- Ag2PdIrF8 (P-1), (110) surface, ending in F over F, F and AgF: DFT-r2SCAN F surface-atom displacement along the outward normal, referenced to the slab center -0.01 Å
- intermetallic Sc5Ag4Zn (#123), (001) surface plane, Sc termination above Ag, Sc and Zn: DFT-r2SCAN WF 3.4 eV
- As4Cd2Si (#62), missing Cd atom (v_Cd), optimal growth conditions for forming the defect: r2SCAN with HSE06 band edges (remark: further charges may be stable) formation energy (EF = Eg/2) 0.42 eV
- hexagonal BN, Al replacing B next to a N-on-B antisite defect (Al_B–N_B): DFT-HSE06 (remark: some electrons of Al_B–N_B(-2) may be the host's own; the host may rearrange around Al_B–N_B(-2)) total magnetization for charge state q = -2 0 Bohr magnetons
- zinc-blende GeSi, B replacing Si (B_Si), optimal growth conditions for forming the defect: r2SCAN with HSE06 band edges formation energy (EF = Eg/2) 0.81 eV
- barium aluminum oxide BaAl2O4 (#19), (001) surface plane, Al2O3 termination above Al2O3, from the bulk band edges: DFT-r2SCAN E_vac − E_CBM 2.2 eV
- IrGa3 (P42/mnm), (111) surface, ending in Ga over half a plane of Ga and 2 Ga: DFT-r2SCAN surface energy γ 0.8 J m⁻²
- Si, Mg interstitial (Mg_i): r2SCAN with HSE06 band edges (remark: further charges may be stable) ε(2+/+) − Ev 1.04 eV, Ec − ε(2+/+) 0.11 eV, ε(+/0) − Ev 1.12 eV, Ec − ε(+/0) 0.03 eV; vs experiment: Si (Fd-3m): defect level below the conduction band 0.25 eV (for Mg, interstitial Mg, double donor, second donor level, absorption and ESR), defect level below the conduction band 0.25 eV (for Mg, double donor, second level, interstitial Mg, absorption and ESR), defect level below the conduction band 0.1075 eV (for Mg, donor, interstitial Mg(0)), defect level below the conduction band 0.2565 eV (for Mg, donor, interstitial Mg(+))